SnGe(PO4)2 (C2/m), electrons; r2SCAN + SOC; S (600 K, doping 1e+18 cm⁻³): -650 μV K⁻¹; S (600 K, doping 1e+19 cm⁻³): -454 μV K⁻¹; S (600 K, doping 1e+20 cm⁻³): -280 μV K⁻¹; S (600 K, doping 1e+21 cm⁻³): -146 μV K⁻¹
rubidium palladium hydride Rb3PdH5 (P4/mbm), conduction electrons; r2SCAN + SOC; S (600 K, doping 1e+18 cm⁻³): -726 μV K⁻¹; S (600 K, doping 1e+19 cm⁻³): -528 μV K⁻¹; S (600 K, doping 1e+20 cm⁻³): -334 μV K⁻¹; S (600 K, doping 1e+21 cm⁻³): -154 μV K⁻¹
SrAg2SiSe2S2 (C2), holes; r2SCAN + SOC (remark: The undoped crystal's own electrons and holes change the coefficient by 10 μV/K or more up to 10¹⁸ per cm³ at 900 K, and the second set's often at heavier doping and lower temperature too. Those values hang on the gap, and on giving electrons and holes the same relaxation time. r2SCAN usually makes a gap too narrow. HSE06 gives these bands a gap of 1.35 eV); S (600 K, doping 1e+18 cm⁻³): 474 μV K⁻¹; S (600 K, doping 1e+19 cm⁻³): 279 μV K⁻¹; S (600 K, doping 1e+20 cm⁻³): 112 μV K⁻¹
barium silver telluride Ba3Ag2Te4 (C2/m), holes; HSE06 + SOC; S (600 K, doping 1e+18 cm⁻³): 573 μV K⁻¹; S (600 K, doping 1e+19 cm⁻³): 378 μV K⁻¹; S (600 K, doping 1e+20 cm⁻³): 203 μV K⁻¹; S (600 K, doping 1e+21 cm⁻³): 69 μV K⁻¹
ordered Cd0.75Zn0.25O (Pmn21), holes; r2SCAN + SOC (remark: The undoped crystal's own electrons and holes change the coefficient by 10 μV/K or more up to 10¹⁸ per cm³ at 300 K, up to 10¹⁹ at 600 K and up to 10²⁰ at 900 K, and the second set's often at heavier doping and lower temperature too. Those values, of which some even have their sign reversed, hang on the gap, and on giving electrons and holes the same relaxation time. r2SCAN usually makes a gap too narrow. HSE06 gives these bands a gap of 1.29 eV); S (600 K, doping 1e+18 cm⁻³): -175 μV K⁻¹; S (600 K, doping 1e+19 cm⁻³): 187 μV K⁻¹; S (600 K, doping 1e+20 cm⁻³): 330 μV K⁻¹; S (600 K, doping 1e+21 cm⁻³): 160 μV K⁻¹
MgP2Si (Pna21), conduction electrons; HSE06 + SOC; S (600 K, doping 1e+18 cm⁻³): -690 μV K⁻¹; S (600 K, doping 1e+19 cm⁻³): -492 μV K⁻¹; S (600 K, doping 1e+20 cm⁻³): -297 μV K⁻¹; S (600 K, doping 1e+21 cm⁻³): -117 μV K⁻¹
BaLaMgO6Sb (F-43m), conduction electrons; r2SCAN + SOC (remark: The electrons are so heavy that they may hop rather than move in bands, which the calculation assumes); S (600 K, doping 1e+18 cm⁻³): -942 μV K⁻¹; S (600 K, doping 1e+19 cm⁻³): -744 μV K⁻¹; S (600 K, doping 1e+20 cm⁻³): -545 μV K⁻¹; S (600 K, doping 1e+21 cm⁻³): -346 μV K⁻¹
silver zinc gallium sulfide AgZnGaS3 (Cm), holes; r2SCAN + SOC; S (600 K, doping 1e+18 cm⁻³): 672 μV K⁻¹; S (600 K, doping 1e+19 cm⁻³): 474 μV K⁻¹; S (600 K, doping 1e+20 cm⁻³): 277 μV K⁻¹; S (600 K, doping 1e+21 cm⁻³): 92 μV K⁻¹
bismuth scandium sulfide BiSc3S6 (P21/m), holes; r2SCAN + SOC; S (600 K, doping 1e+18 cm⁻³): 618 μV K⁻¹; S (600 K, doping 1e+19 cm⁻³): 420 μV K⁻¹; S (600 K, doping 1e+20 cm⁻³): 229 μV K⁻¹; S (600 K, doping 1e+21 cm⁻³): 81 μV K⁻¹
CeHf7O16 (P-1), holes; r2SCAN + SOC; S (600 K, doping 1e+18 cm⁻³): 724 μV K⁻¹; S (600 K, doping 1e+19 cm⁻³): 525 μV K⁻¹; S (600 K, doping 1e+20 cm⁻³): 326 μV K⁻¹; S (600 K, doping 1e+21 cm⁻³): 119 μV K⁻¹
ordered Sr0.75Ca0.25S (Cmmm), conduction electrons; r2SCAN + SOC; S (600 K, doping 1e+18 cm⁻³): -590 μV K⁻¹; S (600 K, doping 1e+19 cm⁻³): -392 μV K⁻¹; S (600 K, doping 1e+20 cm⁻³): -203 μV K⁻¹; S (600 K, doping 1e+21 cm⁻³): -65 μV K⁻¹
Ca2P2O7·2H2O (P-1), holes; HSE06 + SOC (remark: The holes are so heavy that they may hop rather than move in bands, which the calculation assumes); S (600 K, doping 1e+18 cm⁻³): 800 μV K⁻¹; S (600 K, doping 1e+19 cm⁻³): 602 μV K⁻¹; S (600 K, doping 1e+20 cm⁻³): 404 μV K⁻¹; S (600 K, doping 1e+21 cm⁻³): 204 μV K⁻¹
potassium lead fluoride K4PbF6 (R-3c), conduction electrons; r2SCAN + SOC (remark: The electrons are so heavy that they may hop rather than move in bands, which the calculation assumes); S (600 K, doping 1e+18 cm⁻³): -804 μV K⁻¹; S (600 K, doping 1e+19 cm⁻³): -605 μV K⁻¹; S (600 K, doping 1e+20 cm⁻³): -406 μV K⁻¹; S (600 K, doping 1e+21 cm⁻³): -202 μV K⁻¹
warwickite BMgO4Sc, holes; HSE06 + SOC; S (600 K, doping 1e+18 cm⁻³): 762 μV K⁻¹; S (600 K, doping 1e+19 cm⁻³): 564 μV K⁻¹; S (600 K, doping 1e+20 cm⁻³): 366 μV K⁻¹; S (600 K, doping 1e+21 cm⁻³): 172 μV K⁻¹
orthorhombic Ca2Ge, holes; r2SCAN + SOC (remark: The undoped crystal's own electrons and holes change the coefficient by 10 μV/K or more up to 10¹⁸ per cm³ at 600 K and up to 10¹⁹ at 900 K, and the second set's often at heavier doping and lower temperature too. Those values, of which some even have their sign reversed, hang on the gap, and on giving electrons and holes the same relaxation time. r2SCAN usually makes a gap too narrow. HSE06 gives these bands a gap of 0.74 eV); S (600 K, doping 1e+18 cm⁻³): 523 μV K⁻¹; S (600 K, doping 1e+19 cm⁻³): 357 μV K⁻¹; S (600 K, doping 1e+20 cm⁻³): 173 μV K⁻¹; S (600 K, doping 1e+21 cm⁻³): 53 μV K⁻¹
Ba2H3NO6 (P-62m), conduction electrons; HSE06 + SOC (remark: The electrons are so heavy that they may hop rather than move in bands, which the calculation assumes); S (600 K, doping 1e+18 cm⁻³): -761 μV K⁻¹; S (600 K, doping 1e+19 cm⁻³): -563 μV K⁻¹; S (600 K, doping 1e+20 cm⁻³): -366 μV K⁻¹; S (600 K, doping 1e+21 cm⁻³): -173 μV K⁻¹